Computed values

[r2SCAN] Ca9Sn3N2 [P-3m1]: root mean square atomic displacement (Ca, ∥ c, 298 K) = 0.109 Å, rms displacement of Ca perpendicular to c at 298 K = 0.108 Å, root mean square atomic displacement (Sn, ∥ c, 298 K) = 0.101 Å, rms displacement of Sn perpendicular to c at 298 K = 0.101 Å, root mean square atomic displacement (N, ∥ c, 298 K) = 0.086 Å, rms displacement of N perpendicular to c at 298 K = 0.087 Å
[r2SCAN] tetragonal Ba2CuHgO4 [No. 123]: volume per atom = 18.2 Å3/atom